a free-standing (001) film of 7 cation layers cut from monoclinic (P21/c) ZrO2, bare by r²SCAN+rVV10 (remark: not checked against measurements; the k-mesh can miss a band edge) -> two-surface average ionization energy (IE) 7.31 eV, EA (average of both surfaces) 3.36 eV, calculated energy gap (counting any surface states) 3.95 eV
β-Si3N4(0001) surface with 6.0 NH2/nm² and 6.0 NH/nm², recoil ejection of H from the surface, PKA: outermost H with 1 H–N bond to the surface, direction: outward normal, cell: 1.50 nm², temperature: 0 K by r²SCAN molecular dynamics (remark: not checked against measurements) -> estimated outward kinetic energy of the ejected H atom after a recoil of 5.363 eV 0.21 eV, estimated outward kinetic energy of the ejected H atom after a recoil of 7.156 eV 2.07 eV